Calculated properties

We ran r2SCAN on Pt1 Se2 Y3 (Fddd) and found that its Y 4d PDOS at EF (states/eV/Y atom) is 0.69, its Pt 5d PDOS at EF (states/eV/Pt atom) is 0.097 and its Se 4p PDOS at EF (states/eV/Se atom) is 0.080.

We ran r2SCAN on Co2 U1 (Fd-3m) and found that its U 6d PDOS at EF (states/eV/U atom) is 0.22, its U 5f PDOS at EF (states/eV/U atom) is 1.01 and its Co 3d PDOS at EF (states/eV/Co atom) is 0.50.

When Li4 S8 U1 Y3 (R-3m) is calculated with r2SCAN, the Y 4d PDOS at EF (states/eV/Y atom) is 0.031, the U 6d PDOS at EF (states/eV/U atom) is 0.032, the U 5f PDOS at EF (states/eV/U atom) is 0.50 and the S 3p PDOS at EF (states/eV/S atom) is 0.011.

When N1 Sb2 Sr6 (P21/c) is calculated with r2SCAN+rVV10, the Sr 4d PDOS at EF (states/eV/Sr atom) is 0.53, the Sb 5s PDOS at EF (states/eV/Sb atom) is 0.030, the Sb 5p PDOS at EF (states/eV/Sb atom) is 0.069 and the N 2p PDOS at EF (states/eV/N atom) is 0.099.

We ran r2SCAN on Bi1 Sb1 Zr4 (I4mm) and found that its Zr 4d PDOS at EF (states/eV/Zr atom) is 0.84, its Bi 6s PDOS at EF (states/eV/Bi atom) is 0.007, its Bi 6p PDOS at EF (states/eV/Bi atom) is 0.095, its Sb 5s PDOS at EF (states/eV/Sb atom) is 0.008 and its Sb 5p PDOS at EF (states/eV/Sb atom) is 0.096.

We ran r2SCAN on Ba7Ag4Au (Cm) and found that its Ba 5d PDOS at EF (states/eV/Ba atom) is 0.78, its Ag 4d PDOS at EF (states/eV/Ag atom) is 0.017 and its Au 5d PDOS at EF (states/eV/Au atom) is 0.021.

When Ga3 In1 La2 Pt4 (P-4m2) is calculated with r2SCAN, the La 5d PDOS at EF (states/eV/La atom) is 0.90, the La 4f PDOS at EF (states/eV/La atom) is 0.12, the Pt 5d PDOS at EF (states/eV/Pt atom) is 0.40, the In 5s PDOS at EF (states/eV/In atom) is 0.043, the In 5p PDOS at EF (states/eV/In atom) is 0.70 and the Ga 4s PDOS at EF (states/eV/Ga atom) is 0.076.

We ran r2SCAN on Ba5 Ga2 In1 (I4/mcm) and found that its Ba 5d PDOS at EF (states/eV/Ba atom) is 0.80, its In 5s PDOS at EF (states/eV/In atom) is 0.016, its In 5p PDOS at EF (states/eV/In atom) is 1.72, its Ga 4s PDOS at EF (states/eV/Ga atom) is 0.012 and its Ga 4p PDOS at EF (states/eV/Ga atom) is 0.83.

We ran r2SCAN on Cu2HfIn (Fm-3m) and found that its Cu 3d PDOS at EF (states/eV/Cu atom) is 0.072, its Hf 5d PDOS at EF (states/eV/Hf atom) is 0.67, its In 5s PDOS at EF (states/eV/In atom) is 0.010 and its In 5p PDOS at EF (states/eV/In atom) is 0.17.

When La6Ru3Bi (P21/m) is calculated with r2SCAN, the La 5d PDOS at EF (states/eV/La atom) is 0.58, the La 4f PDOS at EF (states/eV/La atom) is 0.042, the Ru 4d PDOS at EF (states/eV/Ru atom) is 0.18, the Bi 6s PDOS at EF (states/eV/Bi atom) is 0.011 and the Bi 6p PDOS at EF (states/eV/Bi atom) is 0.15.

We ran r2SCAN on In2 Pt9 V1 (P4/mmm) and found that its V 3d PDOS at EF (states/eV/V atom) is 1.04, its Pt 5d PDOS at EF (states/eV/Pt atom) is 0.70, its In 5s PDOS at EF (states/eV/In atom) is 0.040 and its In 5p PDOS at EF (states/eV/In atom) is 0.069.

We ran r2SCAN on Cr1 Sb5 Zr10 (I422) and found that its Zr 4d PDOS at EF (states/eV/Zr atom) is 0.87, its Cr 3d PDOS at EF (states/eV/Cr atom) is 0.74, its Sb 5s PDOS at EF (states/eV/Sb atom) is 0.012 and its Sb 5p PDOS at EF (states/eV/Sb atom) is 0.096.

We ran r2SCAN on Ni1 Pa2 Si3 (Pmm2) and found that its Pa 6d PDOS at EF (states/eV/Pa atom) is 0.62, its Pa 5f PDOS at EF (states/eV/Pa atom) is 1.89, its Ni 3d PDOS at EF (states/eV/Ni atom) is 0.39 and its Si 3p PDOS at EF (states/eV/Si atom) is 0.17.

We ran r2SCAN on Br3 Cu4 S1 (Pmn21) and found that its Cu 3d PDOS at EF (states/eV/Cu atom) is 0.75, its S 3p PDOS at EF (states/eV/S atom) is 1.11 and its Br 4p PDOS at EF (states/eV/Br atom) is 0.31.

When HgBiSb (P21/m) is calculated with r2SCAN+rVV10, the Hg 5d PDOS at EF (states/eV/Hg atom) is 0.003, the Bi 6s PDOS at EF (states/eV/Bi atom) is 0.015, the Bi 6p PDOS at EF (states/eV/Bi atom) is 0.22, the Sb 5s PDOS at EF (states/eV/Sb atom) is 0.024 and the Sb 5p PDOS at EF (states/eV/Sb atom) is 0.20.

When Mo1 Ta1 (P21/m) is calculated with r2SCAN, the Ta 5d PDOS at EF (states/eV/Ta atom) is 0.43 and the Mo 4d PDOS at EF (states/eV/Mo atom) is 0.40.

We ran r2SCAN on Ca2 Cu1 Rh1 (Amm2) and found that its Ca 3d PDOS at EF (states/eV/Ca atom) is 0.24, its Rh 4d PDOS at EF (states/eV/Rh atom) is 0.37 and its Cu 3d PDOS at EF (states/eV/Cu atom) is 0.089.

We ran r2SCAN on V6CrSi (Pm-3) and found that its V 3d PDOS at EF (states/eV/V atom) is 0.58, its Cr 3d PDOS at EF (states/eV/Cr atom) is 0.26 and its Si 3p PDOS at EF (states/eV/Si atom) is 0.044.

When Ta3Te2Se4 (P-6m2) is calculated with r2SCAN+rVV10, the Ta 5d PDOS at EF (states/eV/Ta atom) is 0.98, the Te 5s PDOS at EF (states/eV/Te atom) is 0.007, the Te 5p PDOS at EF (states/eV/Te atom) is 0.28 and the Se 4p PDOS at EF (states/eV/Se atom) is 0.12.

We ran r2SCAN on C1 Ge1 Mg1 Sc2 (P4/mmm) and found that its Sc 3d PDOS at EF (states/eV/Sc atom) is 0.13, its Ge 4s PDOS at EF (states/eV/Ge atom) is 0.002, its Ge 4p PDOS at EF (states/eV/Ge atom) is 0.061 and its C 2p PDOS at EF (states/eV/C atom) is 0.037.

When CaPt4Tl (F-43m) is calculated with r2SCAN, the Ca 3d PDOS at EF (states/eV/Ca atom) is 0.068, the Pt 5d PDOS at EF (states/eV/Pt atom) is 0.31, the Tl 6s PDOS at EF (states/eV/Tl atom) is 0.021 and the Tl 6p PDOS at EF (states/eV/Tl atom) is 0.12.

When CaAuGa3 (Cmcm) is calculated with r2SCAN, the Ca 3d PDOS at EF (states/eV/Ca atom) is 0.26, the Au 5d PDOS at EF (states/eV/Au atom) is 0.078, the Ga 4s PDOS at EF (states/eV/Ga atom) is 0.055 and the Ga 4p PDOS at EF (states/eV/Ga atom) is 0.30.

We ran r2SCAN on Mn1 Ni1 Ru1 Sn1 (F-43m) and found that its Mn 3d PDOS at EF (states/eV/Mn atom) is 0.14, its Ni 3d PDOS at EF (states/eV/Ni atom) is 0.10, its Ru 4d PDOS at EF (states/eV/Ru atom) is 0.49, its Sn 5s PDOS at EF (states/eV/Sn atom) is 0.020 and its Sn 5p PDOS at EF (states/eV/Sn atom) is 0.18.

We ran r2SCAN on Pt1 Rh1 Si2 Y1 (I-4m2) and found that its Y 4d PDOS at EF (states/eV/Y atom) is 0.63, its Rh 4d PDOS at EF (states/eV/Rh atom) is 0.63, its Pt 5d PDOS at EF (states/eV/Pt atom) is 0.35 and its Si 3p PDOS at EF (states/eV/Si atom) is 0.29.